EuThF6 (space group P-6m2) by r2SCAN+U, with Eu²⁺ and U = 5 eV -> r2SCAN+U energy of the lowest unoccupied 4f state 15.4 eV, top of the occupied 4f states (r2SCAN+U) 4.6 eV
rhombohedral Eu(OH)Br (space group R3m) by r2SCAN+U, with Eu²⁺ and U = 5 eV -> r2SCAN+U energy of the lowest unoccupied 4f state 12.6 eV, top of the occupied 4f states (r2SCAN+U) 2.2 eV
rhombohedral EuSi(PO4)2 (space group R-3) by r2SCAN+U, with Eu²⁺ and U = 5 eV -> r2SCAN+U energy of the lowest unoccupied 4f state 12.9 eV, top of the occupied 4f states (r2SCAN+U) 2.0 eV
EuAlH5 (space group Immm) by r2SCAN+U, with Eu²⁺ and U = 5 eV -> r2SCAN+U energy of the lowest unoccupied 4f state 9.0 eV, top of the occupied 4f states (r2SCAN+U) -1.3 eV
cubic Eu2IrPd (space group Fm-3m) by r2SCAN+U, with Eu²⁺ and U = 5 eV -> r2SCAN+U energy of the lowest unoccupied 4f state 9.4 eV, top of the occupied 4f states (r2SCAN+U) -0.6 eV
Eu2Pd3AuGa4 (space group P-4m2) by r2SCAN+U, with Eu²⁺ and U = 5 eV -> r2SCAN+U energy of the lowest unoccupied 4f state 8.9 eV, top of the occupied 4f states (r2SCAN+U) -1.7 eV
LiEuH3 (space group Pm-3m) by r2SCAN+U, with Eu²⁺ and U = 5 eV -> r2SCAN+U energy of the lowest unoccupied 4f state 8.8 eV, top of the occupied 4f states (r2SCAN+U) -1.4 eV
EuB2O3F2 (space group Pnc2) by r2SCAN+U, with Eu²⁺ and U = 5 eV -> r2SCAN+U energy of the lowest unoccupied 4f state 13.5 eV, top of the occupied 4f states (r2SCAN+U) 2.7 eV
PbEuCl4 (space group P4/mmm) by r2SCAN+U, with Eu²⁺ and U = 5 eV -> r2SCAN+U energy of the lowest unoccupied 4f state 11.7 eV, top of the occupied 4f states (r2SCAN+U) 1.3 eV
trigonal NaEuGaF6 (space group P3) by r2SCAN+U, with Eu²⁺ and U = 5 eV -> r2SCAN+U energy of the lowest unoccupied 4f state 15.3 eV, top of the occupied 4f states (r2SCAN+U) 4.4 eV
orthorhombic SrEu2F6 (space group Immm) by r2SCAN+U, with Eu²⁺ and U = 5 eV -> r2SCAN+U energy of the lowest unoccupied 4f state 15.5 eV, top of the occupied 4f states (r2SCAN+U) 4.8 eV
cubic europium monoxide (space group Fm-3m) by r2SCAN+U, with Eu²⁺ and U = 5 eV -> r2SCAN+U energy of the lowest unoccupied 4f state 9.7 eV, top of the occupied 4f states (r2SCAN+U) -0.5 eV
trigonal Eu2H3Cl (space group P-3m1) by r2SCAN+U, with Eu²⁺ and U = 5 eV -> r2SCAN+U energy of the lowest unoccupied 4f state 8.4 eV, top of the occupied 4f states (r2SCAN+U) -2.0 eV
EuSO4 (space group P-3m1) by r2SCAN+U, with Eu²⁺ and U = 5 eV -> r2SCAN+U energy of the lowest unoccupied 4f state 13.0 eV, top of the occupied 4f states (r2SCAN+U) 2.1 eV
trigonal Eu2HIF2 (space group P3m1) by r2SCAN+U, with Eu²⁺ and U = 5 eV -> r2SCAN+U energy of the lowest unoccupied 4f state 11.9 eV, top of the occupied 4f states (r2SCAN+U) 1.3 eV
cubic CsEuF3 (space group Pm-3m) by r2SCAN+U, with Eu²⁺ and U = 5 eV -> r2SCAN+U energy of the lowest unoccupied 4f state 15.2 eV, top of the occupied 4f states (r2SCAN+U) 4.8 eV
Eu4H3Cl5 (space group P-42m) by r2SCAN+U, with Eu²⁺ and U = 5 eV -> r2SCAN+U energy of the lowest unoccupied 4f state 11.1 eV, top of the occupied 4f states (r2SCAN+U) 0.8 eV
orthorhombic EuMgF4 (space group Cmc21) by r2SCAN+U, with Eu²⁺ and U = 5 eV -> r2SCAN+U energy of the lowest unoccupied 4f state 15.2 eV, top of the occupied 4f states (r2SCAN+U) 4.3 eV
orthorhombic EuMg(CO3)2 (space group Pmc21) by r2SCAN+U, with Eu²⁺ and U = 5 eV -> r2SCAN+U energy of the lowest unoccupied 4f state 13.5 eV, top of the occupied 4f states (r2SCAN+U) 2.7 eV
orthorhombic SrEuSiO4 (space group Cmcm) by r2SCAN+U, with Eu²⁺ and U = 5 eV -> r2SCAN+U energy of the lowest unoccupied 4f state 12.0 eV, top of the occupied 4f states (r2SCAN+U) 1.5 eV
rhombohedral Eu3Cu2P2N (space group R-3m) by r2SCAN+U, with Eu²⁺ and U = 5 eV -> r2SCAN+U energy of the lowest unoccupied 4f state 9.3 eV, top of the occupied 4f states (r2SCAN+U) -0.6 eV
Eu2SeF2 (space group I4/mmm) by r2SCAN+U, with Eu²⁺ and U = 5 eV -> r2SCAN+U energy of the lowest unoccupied 4f state 11.1 eV, top of the occupied 4f states (r2SCAN+U) 0.4 eV
Eu2YTaO6 (space group R-3) by r2SCAN+U, with Eu²⁺ and U = 5 eV -> r2SCAN+U energy of the lowest unoccupied 4f state 12.9 eV, top of the occupied 4f states (r2SCAN+U) 2.1 eV
rhombohedral Eu2HBr4 (space group R-3m) by r2SCAN+U, with Eu²⁺ and U = 5 eV -> r2SCAN+U energy of the lowest unoccupied 4f state 10.9 eV, top of the occupied 4f states (r2SCAN+U) 0.7 eV
EuCdBr4 (space group P2/m) by r2SCAN+U, with Eu²⁺ and U = 5 eV -> r2SCAN+U energy of the lowest unoccupied 4f state 11.5 eV, top of the occupied 4f states (r2SCAN+U) 1.2 eV
orthorhombic EuCuScS3 (space group Cmcm) by r2SCAN+U, with Eu²⁺ and U = 5 eV -> r2SCAN+U energy of the lowest unoccupied 4f state 9.4 eV, top of the occupied 4f states (r2SCAN+U) -0.6 eV
Eu4N2HCl (space group R-3m) by r2SCAN+U, with Eu²⁺ and U = 5 eV -> r2SCAN+U energy of the lowest unoccupied 4f state 10.5 eV, top of the occupied 4f states (r2SCAN+U) 0.7 eV
monoclinic EuAlF5 (space group C2/c) by r2SCAN+U, with Eu²⁺ and U = 5 eV -> r2SCAN+U energy of the lowest unoccupied 4f state 15.0 eV, top of the occupied 4f states (r2SCAN+U) 4.3 eV
EuCO3 (space group Pmmn) by r2SCAN+U, with Eu²⁺ and U = 5 eV -> r2SCAN+U energy of the lowest unoccupied 4f state 12.4 eV, top of the occupied 4f states (r2SCAN+U) 1.6 eV
tetragonal EuAlBO4 (space group I-4) by r2SCAN+U, with Eu²⁺ and U = 5 eV -> r2SCAN+U energy of the lowest unoccupied 4f state 12.3 eV, top of the occupied 4f states (r2SCAN+U) 1.9 eV
EuHfO3 (space group Pm-3m) by r2SCAN+U, with Eu²⁺ and U = 5 eV -> r2SCAN+U energy of the lowest unoccupied 4f state 12.2 eV, top of the occupied 4f states (r2SCAN+U) 1.3 eV
trigonal Eu2IF3 (space group P-3m1) by r2SCAN+U, with Eu²⁺ and U = 5 eV -> r2SCAN+U energy of the lowest unoccupied 4f state 12.2 eV, top of the occupied 4f states (r2SCAN+U) 1.4 eV